Calculated properties

- F₁₂NiTa₂ (P-1, no. 2): HSE06 maximum absolute site-projected moment within Ni spheres 1.77 μ_B
- Bi₂CSc₆ (Fm-3m, no. 225): r2SCAN real part of the dielectric function at 633 nm 4.2, ε″(633 nm) 10
- F₆NaNiSc (P-31c, no. 163): HSE06 maximum absolute site-projected moment within Ni spheres 1.76 μ_B
- I₃KLiNa (P2₁/m, no. 11): r2SCAN+rVV10 formation energy from the elements -1.49 eV atom⁻¹
- Ba2H2Se (P-3m1): r2SCAN+rVV10 shifted to the HSE06 gap n_∞ 2.00, electronic dielectric constant 4.02, n(589 nm) 2.09, birefringence Δn at long wavelengths 0.027, birefringence at 589 nm 0.035, Abbe number (ν_d) 14
- Y3Au3Al8 (C2/m): r2SCAN DOS at the Fermi level (SOC included) 0.44 per eV per atom
- AuNb₆Pd (Pm-3, no. 200): r2SCAN real part of the dielectric function at 633 nm -6.2, ε″(633 nm) 33
- C₇H₆ClFO₃S (P2₁/c, no. 14): r2SCAN+rVV10 average volume of carbon atoms by Bader partitioning 9.9 Å3, average volume of hydrogen atoms by Bader partitioning 6.2 Å3, average volume of oxygen atoms by Bader partitioning 17.0 Å3, average volume of sulfur atoms by Bader partitioning 5.6 Å3, average volume of chlorine atoms by Bader partitioning 29.3 Å3, average volume of fluorine atoms by Bader partitioning 16.1 Å3